First-principles data

DFT (r2SCAN) gives yttrium hypocarbide electride a compression modulus of 65 GPa. DFT (r2SCAN) gives perovskite lanthanum rhodium oxide a compression modulus of 191 GPa. DFT (r2SCAN) gives HfNiS2 (space group P21/m, No. 11) a mean atomic volume of 16.9 Å³ per atom. the study of adsorption in HSE06+D4 (starting from r²SCAN's structures) predicts that the (010) surface of AgScHfSe4 (space group Pm) has a CO adsorption energy (HSE06+D4) of -0.73 eV. DFT (r2SCAN) gives the (0001) surface of ScBC (space group P63/mmc) a surface energy per unit area of 2.35 J/m². r²SCAN+rVV10 predicts that Th4O7 (space group Fd-3m, No. 227) has a magnetic moment of 0.00 μB/atom. DFT (r2SCAN) gives Pd3Fe7 (space group C2/m, No. 12) a compression modulus of 175 GPa. DFT (r2SCAN) predicts that the (10-13) surface of Ac5RuS4 (space group P63/mmc) has an Ead (intact N2, r2SCAN) of -2.72 eV. DFT (r2SCAN) gives VMg4O5 (space group R-3m, No. 166) an E_f of -2.82 eV per atom. DFT (r2SCAN) predicts that the (0001) facet of VIn2KN4 (space group P3121, No. 152) (remark: may be polar) has a surface energy per unit area of 1.20 J/m². DFT (r2SCAN) gives the (116) facet of AlCuMgLi (space group I-4m2, No. 119) a workfunction of 3.59 eV. hybrid DFT (HSE06) gives ZrSn2O4 (space group P21/c) a theoretical bandgap of 1.36 eV.